crystal  symmetry  system  theory  remark  result
CCoLu(103)  P4₂/mmc, No. 131  half a layer of Co termination above Lu, CoC₁.₅ (out of CoC₂) and Lu  DFT-r2SCAN  -  WF 3.65 eV
tribarium silicate  I4/mcm, No. 140  barium vacancy, site multiplicity 8, Wyckoff letter h, frac. coords 0.18 0.68 0  r²SCAN with HSE06 band edges  further charges may be stable  unpaired-electron count n_unp at a net charge of -1 1; unpaired-electron count n_unp at a net charge of -2 0.00
B₃Nb₂  Cmcm, No. 63  neutral niobium vacancy, Nb-rich chemical potential, lattice site 4c, frac. coords. [0, 0.07, 0.25]  DFT-r2SCAN  -  defect formation energy 2.58 eV
Hg₂O₃Zn(001)  Cmc2₁, No. 36  half a layer of O termination above Zn and, on the other side, half a layer of O termination above 2 O  DFT-r2SCAN  -  average surface energy of the two slab faces 0.59 J m⁻²; isotropic part of the mean tensile surface stress 0.2 N/m
titanium trisulphide  P2₁/m, No. 11  nitrogen substituting for sulfur, at (0.62, 0.25, 0.83) on a 2e lattice site  r²SCAN+rVV10 with HSE06 band edges  -  (0/-1) charge transition level above the VBM 0.48 eV; (0/-1) charge transition level below the CBM 0.61 eV
cubic zinc(II) selenide  -  defect pair of chlorine substituting for selenium and indium substituting for zinc  DFT-r2SCAN  -  lowest energy found at a separation of 4.7 Å relative to the nearest-neighbor pair (charge state +2) -0.23 eV
YSbSe3  P21/m  Se vacancy, site 2e at 0.42 0.25 0.34  DD-RSH-CAM  further charges may be stable  (+2/0) charge transition level above the VBM 0.88 eV; (+2/0) charge transition level below the CBM 0.58 eV; (0/-1) charge transition level above the VBM 1.16 eV; (0/-1) charge transition level below the CBM 0.29 eV
dibarium silicide  Pnma, No. 62  potassium substituting for barium, 4c position, (x, y, z) = (0.02, 0.25, 0.17), growth chemical potentials minimizing the defect's E_form  r²SCAN with HSE06 band edges  -  defect formation energy ΔHD,q (q = 0, EF = EV) 0.84 eV; defect formation energy ΔHD,q (q = -1, EF = EV) 0.84 eV